{"compound": "Co2FeMn", "space_group": "P4/mmm, no. 123", "method": "DFT (r2SCAN)", "density [g/cm³]": 8.27, "cohesive energy [eV/atom]": 4.54, "states at Fermi level [per eV per atom]": 0.32}
{"compound": "Mo6Tl5Te8", "space_group": "Pm, no. 6", "method": "DFT (r2SCAN)", "volume [Å³/atom]": 31.4}
{"compound": "K6Po2Te", "space_group": "I4/mmm, no. 139", "method": "DFT (PBEsol)", "share of the other modes' expansion at 300 K that stiffening modes cancel, by PBEsol [%]": 1}
{"compound": "PtVSi", "space_group": "Pnma, no. 62", "method": "DFT (r2SCAN)", "volume [Å³/atom]": 14.4}
{"compound": "PbCrO4", "space_group": "I41/amd", "method": "DFT (PBE)", "magnetic moment [μB/atom]": 0.00}
{"compound": "Mg2CrRuO6", "space_group": "R3", "method": "r²SCAN+U", "volume [Å³/atom]": 10.3}
{"compound": "Pt2Ir4TaSc", "space_group": "P4/mmm, no. 123", "method": "DFT (PBE)", "density [g/cm³]": 18.67, "energy above competing phases [meV/atom]": 49, "cohesive energy [eV/atom]": 7.33, "states at Fermi level [per eV per atom]": 0.44}
{"compound": "Ba2HfS4", "space_group": "I4/mmm", "method": "hybrid DFT (HSE06)", "calculated band gap [eV]": 1.63}